First-principles data

With r2SCAN meta-GGA, we obtain for Hf4TlInC2 (space group P-6m2) a states at the Fermi level per eV per atom of its element (Hf 5d) of 0.36, a states at the Fermi level per eV per atom of its element (Tl 6s) of 0.030, a states at the Fermi level per eV per atom of its element (Tl 6p) of 0.11, a states at the Fermi level per eV per atom of its element (In 5s) of 0.029, a states at the Fermi level per eV per atom of its element (In 5p) of 0.11 and a states at the Fermi level per eV per atom of its element (C 2p) of 0.029.
Calculations on MnIn$_{2}$SbO$_{8}$ (space group Cmmm) with r2SCAN+U yield a states at the Fermi level per eV per atom of its element (Mn 3d) of 0.12, a states at the Fermi level per eV per atom of its element (In 5s) of 0.00, a states at the Fermi level per eV per atom of its element (In 5p) of 0.006, a states at the Fermi level per eV per atom of its element (Sb 5s) of 0.001, a states at the Fermi level per eV per atom of its element (Sb 5p) of 0.003 and a states at the Fermi level per eV per atom of its element (O 2p) of 0.24.
Calculations on KNa$_{4}$SbO$_{5}$ (space group C2/m) with r2SCAN meta-GGA yield an electron density of states mass of 0.41 m_e, an effective density of conduction states at 300 K of 6.5e+18 per cm³, a distance to the next conduction band of 2.43 eV, a hole mass of 4.6 m_e, a hole density of states mass of 8.3 m_e and an effective density of valence states at 300 K of 6e+20 per cm³.
With r2SCAN meta-GGA, we obtain for Zn$_{2}$RhO$_{4}$ (space group P4$_{1}$22) a field gradient Vzz (Rh) of -14.2 ×10²¹ V/m² and a field gradient's asymmetry (Rh) of 0.12.
With r2SCAN+U+rVV10, we obtain for Rb$_{3}$TiBr$_{6}$ (space group P2$_{1}$/c) a mean electron effective mass of 30.00 m_e.
With r2SCAN meta-GGA, we obtain for TbNiIn$_{2}$ (space group Cmcm) (remark: metallic, and in good metals electrons carry most of the heat) an electronic thermal conductivity by Wiedemann Franz at 300 K of 29 W/(m K), a bulk over shear modulus of 1.98, a longitudinal sound speed of 4.08 km/s, a transverse sound speed of 2.24 km/s, a mean sound speed of 2.49 km/s, a Debye temperature of 271 K and a minimum lattice thermal conductivity of 0.63 W/(m K).
Calculations on AgCu(SO$_{4}$)$_{2}$ (space group R$\bar{3}$) with r2SCAN+U yield a volume of 11.4 Å³/atom.
Calculations on La$_{2}$CuScS$_{5}$ (space group Cmc2$_{1}$) with r2SCAN meta-GGA yield a mean Bader charge (La) of 1.91 e, a mean Bader charge (Cu) of 0.48 e, a mean Bader charge (Sc) of 1.83 e and a mean Bader charge (S) of -1.23 e.